First-principles data

| Compound | System | Functional | Remark | O 1s XPS binding energy shift (initial-state approximation) referenced to the mean of all O sites in the defect-free film [eV] | Initial-state O 1s core-level binding energy shift relative to the same atom in the defect-free structure [eV] |
|---|---|---|---|---|---|
| low-density non-crystalline InGaZnO4 (mass density 4.75 g/cm³) | O atom (bonded to 2 In, 1 Ga and 1 Zn; 2.56 Å from the defect) at interstitial H (charge +1; as a hydroxyl; nearest metals In at 2.5 Å, In at 2.5 Å, Zn at 2.6 Å, In at 2.7 Å and In at 2.7 Å) | r2SCAN | not checked against measurements; a learned potential made the glass; without the cell's charged background, about 0.2 eV higher per unit of positive charge; with the core hole its sign may differ | 0.59 | 0.10 |